Simulation summary

formula, functional, remark, reaction energy (each species adsorbed separately) [eV]
Ru(CH2C(CH)CH2)(C6H6)(ads) → Ru(C6H6)(ads) + CH2C(CH)CH2(ads) on Ru(0001), r2SCAN+rVV10//rev-vdW-DF2, this method puts whole depositions too far uphill, -0.04